Simulation summary

| compound | space group | case | method | result |
|---|---|---|---|---|
| Sc5RbTe4Se4 | Cm | - | M06-HF | calculated Eg 6.2 eV |
| Zr3Hf2ScN6(010) surface | C2/m | 4.8 Å film | SOGGA | workfunction 3.3 eV |
| phi-AgIn2 | I4/mcm | Hf substituting for Ag, 1 in 8 | HISS | density of electronic states g(E) within roughly 0.4 eV on either side of the Fermi level 0.362 states/eV per atom |
| Y2Pd3CuGa4 | P-4m2 | neutral Y-on-Pd antisite (4-fold site), 30-atom cell | r2SCAN | mean outward displacement of first-shell atoms from the defect site 0.260 angstrom; maximum host-atom displacement 0.300 angstrom |